Computed values

When Pd2Sn in Pnma, no. 62 is calculated with r²SCAN, the F_vib including zero-point energy at 50 K is 21 meV per atom, the F_vib including zero-point energy at 100 K is 15 meV per atom, the F_vib including zero-point energy at 200 K is -11 meV per atom, the F_vib including zero-point energy at 298 K is -48 meV per atom, the F_vib including zero-point energy at 600 K is -207 meV per atom and the F_vib including zero-point energy at 1000 K is -478 meV per atom.

We ran r2SCAN+rVV10 on AgIn5Se8 in P-42m, no. 111 and found that its F_vib including zero-point energy at 50 K is 23 meV per atom, its F_vib including zero-point energy at 100 K is 16 meV per atom, its F_vib including zero-point energy at 200 K is -11 meV per atom, its F_vib including zero-point energy at 298 K is -49 meV per atom, its F_vib including zero-point energy at 600 K is -209 meV per atom and its F_vib including zero-point energy at 1000 K is -481 meV per atom.